Calculated properties

Compound, Symmetry, Case, Functional, Remark, Result, experiment
rhombohedral SnIn5, "R32, #155", -, vdW-DF-cx, -, density of states within about 0.2 eV of the Fermi level 0.480 states/eV per atom, -
hexagonal Ti3Sb, "P63/mmc, #194", -, r²SCAN+SOC, -, density of states within about 0.2 eV of the Fermi level 1.321 states/eV per atom, -
L12 TiPd3, Pm-3m, -, r²SCAN, doubtful, density of states within about 0.2 eV of the Fermi level 0.316 states/eV per atom, -
trigonal NbRuN2, "P-3m1, #164", -, AM05, -, density of states within about 0.2 eV of the Fermi level 0.596 states/eV per atom, -
α-Sn, "Fd-3m, #227", -, GGA-PBE, -, density of states within about 0.2 eV of the Fermi level 0.059 states/eV per atom, -
TiAlRu2, P4/mmm, -, GGA-PBEsol, -, density of states within about 0.2 eV of the Fermi level 0.630 states/eV per atom; mean Fermi velocity 3.820 10⁵ m/s; shear modulus (Hill average) 105.0 GPa; Young's modulus (Hill average) 273.1 GPa; elastic constant C11 394.6 GPa; elastic constant C12 137.7 GPa, -
tetragonal AlNiAgTi, "P4mm, #99", -, GGA-PBE, -, density of states within about 0.2 eV of the Fermi level 0.801 states/eV per atom; mean Fermi velocity 3.787 10⁵ m/s; spin polarisation near the Fermi level 16.23 %; largest spin moment on one atom 0.530 μB, -
AuAl2, Fm-3m, on the lattice of AuIn2, r²SCAN, -, "density of states within about 0.2 eV of the Fermi level 0.348 states/eV per atom; mean Fermi velocity 10.62 10⁵ m/s; Drude plasma energy (mean over directions) 6.966 eV; resistivity times mean free path, ρλ (mean over directions) 12.12 10⁻¹⁶ Ω m²", -
A15 AuTa3, "Pm-3n, #223", -, vdW-DF-cx, -, density of states within about 0.2 eV of the Fermi level 1.395 states/eV per atom, -
tetragonal AlAg, "I41/amd, #141", -, LDA, -, density of states within about 0.2 eV of the Fermi level 0.348 states/eV per atom; mean Fermi velocity 9.923 10⁵ m/s, -
cubic Laves phase LaAl2, "Fd-3m, #227", -, r²SCAN, -, density of states within about 0.2 eV of the Fermi level 0.561 states/eV per atom, -
hexagonal V2TiCN2, "P-6m2, #187", using the TiW2CN2 cell parameters, r²SCAN, -, density of states within about 0.2 eV of the Fermi level 0.407 states/eV per atom; spin polarisation near the Fermi level -61.19 %; largest spin moment on one atom 0.526 μB, -
tetragonal CuRuW2, "I4/mmm, #139", -, r²SCAN, -, density of states within about 0.2 eV of the Fermi level 0.751 states/eV per atom; mean Fermi velocity 3.585 10⁵ m/s; shear modulus (Hill average) 95.66 GPa; Young's modulus (Hill average) 258.1 GPa; elastic constant C11 342.1 GPa; elastic constant C12 299.2 GPa, -
bcc Nb, -, -, GGA-PBE, -, density of states within about 0.2 eV of the Fermi level 1.494 states/eV per atom; mean Fermi velocity 5.660 10⁵ m/s; shear modulus (Hill average) 22.12 GPa; Young's modulus (Hill average) 63.60 GPa; elastic constant C11 238.1 GPa; elastic constant C12 135.0 GPa, "shear modulus = 37.27 GPa (bcc), Young's modulus = 103 GPa, C11 = 246 GPa (single crystal, 298 K, adiabatic), C12 = 134.5 GPa (bcc)"
tetragonal Pd2Ti, "I4/mmm, #139", -, r²SCAN, -, "density of states within about 0.2 eV of the Fermi level 0.639 states/eV per atom; mean Fermi velocity 3.416 10⁵ m/s; Drude plasma energy (mean over directions) 4.487 eV; Drude plasma energy (in the basal plane) 5.006 eV; Drude plasma energy (along c) 3.208 eV; resistivity times mean free path, ρλ (mean over directions) 11.45 10⁻¹⁶ Ω m²", -
hexagonal AlMoTiC, "P63mc, #186", -, GGA-PBEsol, -, density of states within about 0.2 eV of the Fermi level 0.429 states/eV per atom; shear modulus (Hill average) 129.1 GPa; Young's modulus (Hill average) 311.3 GPa; elastic constant C11 342.6 GPa; elastic constant C12 79.33 GPa; elastic constant C13 106.7 GPa, -